First-principles data

Calculations on silicon carbide (Pmm2) (+4.5% (100) biaxial strain) with GGA-PBEsol yield a longest center-to-vertex distance in the Si coordination polyhedron of 2.530 angstrom and an out-of-plane strain normal to (100) of -2.674 %. Calculations on NiIrTi2Si2 (P21/m) (ε_[001] = -0.75%, uniaxial) with GGA-PBE yield a longest center-to-vertex distance in the Si coordination polyhedron of 2.695 angstrom and an average strain perpendicular to the loading direction of 0.252 %. Calculations on Cs2SiP2 (Ibam) (ε_[010] = -1%, uniaxial) with GGA-PBEsol yield a longest center-to-vertex distance in the Si coordination polyhedron of 2.279 angstrom and an average strain perpendicular to the loading direction of 0.218 %. With r2SCAN+D3(BJ), we obtain for orthorhombic silicon diselenide (-0.75% (001) biaxial strain) a longest center-to-vertex distance in the Si coordination polyhedron of 2.280 angstrom and an out-of-plane strain normal to (001) of 0.030 %.